Computed values

Q: What does DFT-r2SCAN give for monoclinic Pt₆PdTa₂ (C2/m)?
A: The lightness (L*) is 80, the a* is 1, the CIELAB b* is 2 and the chroma C* is 3.

Q: What does DFT-r2SCAN give for hexagonal Zn₆LaSr₂ (P6/mmm)?
A: The lightness (L*) is 85, the a* is 2, the CIELAB b* is 5 and the chroma C* is 5.

Task: estimate the DFT-r2SCAN result for orthorhombic Ag₄Sr₃Ba₃ (Amm2).
Answer: lightness (L*) 79, a* 5, CIELAB b* 6 and chroma C* 8

Q: What does DFT-r2SCAN give for tetragonal RhZr₁₀Sb₅ (I422)?
A: The lightness (L*) is 73, the a* is 4, the CIELAB b* is 5 and the chroma C* is 7.

Task: estimate the DFT-r2SCAN result for TiNiIr2 (P4/mmm).
Answer: lightness (L*) 84, a* -2, CIELAB b* -3 and chroma C* 4

Q: What does DFT-r2SCAN give for tetragonal Sn₂CuZr (P4/nmm)?
A: The lightness (L*) is 78, the a* is 1, the CIELAB b* is 0.00 and the chroma C* is 1.

Q: What does r2SCAN+rVV10 give for orthorhombic Sb₃Te (Pmm2)?
A: The lightness (L*) is 94, the a* is 0.00, the CIELAB b* is 0.00 and the chroma C* is 1.

Task: estimate the DFT-r2SCAN result for orthorhombic RhTa₆Ti (Amm2).
Answer: lightness (L*) 81, a* 0.00, CIELAB b* 5 and chroma C* 5